When monoclinic SrPTe3 [P21/c, no. 14] is calculated with r²SCAN+rVV10, the average volume per atom is 33 Å^3/atom. When Ag3MoBr8 [C222] is calculated with r²SCAN+U+rVV10, the total magnetic moment per atom is 0.1 μB/atom. We ran r²SCAN on tetragonal NiMnCaAs2 [I-4m2, no. 119] and found that its unscreened plasma energy of the conduction electrons is 3.51 eV, its minimum unscreened ħω_p over polarizations is 3.30 eV, its lowest bulk plasmon energy is 16.40 eV, its solar absorptance αs (opaque) is 53 %, its visible light transmittance of a 10 nm film is 40 % and its width of the hyperbolic region is 0.00 eV. When YMn4Si2 [Cmmm] is calculated with r²SCAN, the shear modulus is 80.2 GPa, the Young's modulus (Y) is 188 GPa, the Poisson's ratio σ is 0.17, the theoretical density is 5.56 g cm⁻³, the bulk modulus −V(∂P/∂V) is 96.1 GPa and the universal anisotropy index A^U is 0.47. When Ca2ScSe3 [Fddd] is calculated with r²SCAN, the ρλ product along the least favorable axis is 28.7 ×10⁻¹⁶ Ω m². When tetragonal Y5PbTe4 [I4/m, no. 87] is calculated with r²SCAN+rVV10, the nearest-neighbour Pb–Y distance is 3.03 angstrom and the nearest-neighbour Y–Te distance is 3.08 angstrom. When triclinic Mo4TaSe10 [P1, no. 1] is calculated with r²SCAN+rVV10, the shear modulus is 34.2 GPa, the Young's modulus (Y) is 84.1 GPa, the Poisson's ratio σ is 0.23, the theoretical density is 7.24 g cm⁻³, the bulk modulus −V(∂P/∂V) is 40.8 GPa and the universal anisotropy index A^U is 3.6. When Pd8InTe2 [C2/m] is calculated with r²SCAN, the bulk modulus is 116 GPa. When monoclinic AuCuF5 [C2/c, no. 15] is calculated with r²SCAN+rVV10, the Cu-projected spin moment magnitude from a calculation with spin-orbit coupling is 0.74 μ_B. When orthorhombic InScO3 [Pnma, no. 62] is calculated with r²SCAN shifted to the HSE06 gap, the refractive index along the a axis at 589 nm is 2.10, the nb(589 nm) is 2.05 and the refractive index for 589 nm light polarised parallel to the c-axis is 2.10. We ran r²SCAN on rhombohedral Zn8Cu6Ge [R-3, no. 148] and found that its reflectivity at 450 nm is 61 %, its reflectivity at 550 nm is 68 %, its reflectivity at 633 nm is 72 % and its reflectivity at 650 nm is 72 %. We ran r²SCAN+U on V3O2F6 [P-1] and found that its effective mass of electrons at an angle of 22° to the crystallographic a axis is 4.0 m_e, its electron effective mass me* at 19° to [1−10] is 9.4 m_e and its me* at 5° from the ab-plane normal is 48 m_e.